First-principles data

elpasolite Rb2NaGaF6, (210)-oriented surface by r2SCAN -> E_surf 0.59 J m-2
MnFe2Sn3 (#65), (221)-oriented surface by r2SCAN -> E_surf 1.07 J m-2
Lu16O23 (#1), (-131)-oriented surface by r2SCAN (remark: may be polar) -> E_surf 1.14 J m-2
V2TeO7 (#19), (010)-oriented surface by r2SCAN (remark: perhaps lowered by a distortion) -> E_surf 0.30 J m-2
MoNi6Si (#225), (211)-oriented surface by r2SCAN -> E_surf 2.26 J m-2
Ti4NiGa10Ge (#139), (001)-oriented surface, without spin polarization by r2SCAN -> E_surf 0.96 J m-2
Ca3SbO (Pm-3m), (100) surface by r2SCAN -> E_surf 0.25 J m-2
Li23N8H (#31), (001)-oriented surface by r2SCAN -> E_surf 0.63 J m-2